Computed values

Calculations on ordered BiTa0.5Nb0.5O4 (P2) with mBEEF yield a volume per atom of 13.5 Å³/atom. Calculations on ordered InSe0.5S0.5 (Pmn2_1) with GGA-PBEsol (remark: doubtful: it relaxed to a cell whose proportions differ from the given one's by over 8%) yield a hole conductivity effective mass (directional harmonic mean) of 0.287 m0, a G_VRH of 19.90 GPa, an aggregate Young's modulus Y (VRH) of 49.64 GPa, a VRH Poisson's ratio of 0.247 and an aggregate compressional wave velocity VP of 3.198 km s⁻¹. With GGA-PBEsol, we obtain for CsRb2Au3P2 (R-3m) (remark: without LO-TO splitting) a highest Γ-point phonon frequency of 330 1/cm. Calculations on ordered Mg0.5Cd0.5Pt (I4/mmm) with LDA yield a mean density of states in a window of roughly ±0.2 eV centred on EF of 0.262 states/eV per atom and an average Fermi velocity of 10.05 10⁵ m/s.